{"compound": "amorphous In-Ga oxide (In:Ga = 1:2)", "system": "O atom (of a hydroxyl; neighbours Ga at 1.86 Å (which has 4 O), Ga at 1.88 Å (5 O); H at 0.994 Å; 0.99 Å from the defect) at interstitial H (charge +1; as a hydroxyl; nearest metals Ga at 2.5 Å, Ga at 2.6 Å, Ga at 2.8 Å, Ga at 2.9 Å and In at 3.1 Å)", "method": "r²SCAN", "remark": "such values missed their lab check; a learned potential made the glass; includes a lasting rearrangement of the glass", "¹⁷O C_Q [MHz]": 6.54, "quadrupolar asymmetry parameter η_Q": 0.64}
{"compound": "bilayer of GaSe-type GaInSe2 (Se-Ga-In-Se from the bottom) on ZrSe2 in AbC CaaC stacking", "system": "stacking listed bottom to top, anions in uppercase, layers strained to a common in-plane lattice constant", "method": "LDA", "remark": "not checked against measurements", "energy relative to AbC AbbA stacking [meV per unit cell]": 85.21, "vertical distance between the nearest atomic planes of adjacent layers [Å]": 3.605, "potential step ΔV (upper minus lower vacuum) [mV]": -70.7}
{"compound": "4H-SiC", "space_group": "P63mc", "system": "Ga on Si's site next to O on C's site, 4H polytype, charge 0, spin 1/2, on the hexagonal site of Si and the quasi-cubic site of C, about C1 symmetry, nucleus: Si with 3 C at 1.85 Å, with the most spin", "method": "HSE06", "Voronoi spin population of the atom [electrons]": 0.376, "integrated s spin density inside the atomic PAW sphere [electrons]": 0.028, "spin-up minus spin-down p occupation in the atom's PAW sphere [electrons]": 0.170, "integrated d spin density inside the atomic PAW sphere [electrons]": -0.001}
{"compound": "amorphous ternary oxide containing gallium and zinc in a mole ratio of 5 to 1", "system": "Ga atom (neighbours O at 1.84, 1.84 and 1.94 Å; H at 1.54 Å; nearest metal Ga at 2.96 Å; 1.54 Å from the defect) at an O vacancy holding one H (charge -1; as H on metal; the missing O was bonded to 3 Ga; nearest metals Ga at 1.8 Å, Ga at 1.8 Å, Ga at 1.9 Å, Zn at 3.6 Å and Ga at 3.6 Å)", "method": "HSE06 ΔSCF on r2SCAN geometries", "remark": "not checked against measurements; a learned potential made the glass; metals trap two of the electrons; without the cell's charged background, about 0.2 eV higher per unit of positive charge", "Ga 2p BE shift vs. mean Ga BE of the defect-free film [eV]": -0.43}
{"compound": "F diffusion along the symmetrical [1-10] tilt boundary (Σ = 3, (111) boundary plane) in face-centred cubic Al", "method": "RPBE", "remark": "the same calculation in r2SCAN missed its lab check", "total activation energy for diffusion along [1-10] [eV]": 0.69, "total activation energy for diffusion along [11-2] [eV]": 0.69, "activation energy in the easiest direction minus the bulk value [eV]": -0.02, "activation energy in the easiest direction minus the bulk value, plus the segregation energy [eV]": -0.09}
{"compound": "diamond cubic Si", "system": "defect pair of substitutional gallium and a nickel interstitial defect, charge 0, spin 1/2, about Cs symmetry, nucleus: Ga with 4 Si at 2.36 to 2.55 Å and 1 Ni at 2.37 Å, part of the defect, 2.37 Å from the atom with the most spin", "method": "HSE06", "remark": "the isotropic part lacks core polarization", "⁶⁹Ga isotropic hyperfine coupling [MHz]": 3.29, "anisotropic part (A∥ − a_iso)/2 of the ⁶⁹Ga hyperfine interaction [MHz]": 34.4}
{"compound": "gaseous MoCl5(OSiMe3)", "system": "name: pentachloro(trimethylsiloxo)molybdenum", "method": "G0W0@ωB97X-D3(BJ)//ωB97X-D3(BJ)", "remark": "not checked against measurements", "electron binding energy of occupied level 7, numbered downward from the highest with degenerate levels taken together [eV]": 12.1, "electron binding energy of occupied level 8, numbered downward from the highest with degenerate levels taken together [eV]": 12.9, "electron binding energy of occupied level 9, numbered downward from the highest with degenerate levels taken together [eV]": 13.9, "electron binding energy of occupied level 10, numbered downward from the highest with degenerate levels taken together [eV]": 14.3, "electron binding energy of occupied level 11, numbered downward from the highest with degenerate levels taken together [eV]": 14.5, "electron binding energy of occupied level 12, numbered downward from the highest with degenerate levels taken together [eV]": 14.5}
{"compound": "(0001) face of beta-Si3N4 bearing 6.0 OH and 6.0 NH species per square nanometre", "system": "Cl atom (bonded to Al; accepting an H bond from O; one of 3 alike) of intact adsorbed AlCl3, areal coverage of 0.67 per square nanometer", "method": "r2SCAN ΔSCF on r2SCAN+rVV10 geometries", "remark": "its lab check passed, but had no case like this; the surface is metastable, as it has a lower form; a bond of the surface opens", "Cl 2p3/2 core ionization energy (relative to the vacuum level of the surface with no adsorbate, calibrated using one experimental peak) [eV]": 204.68}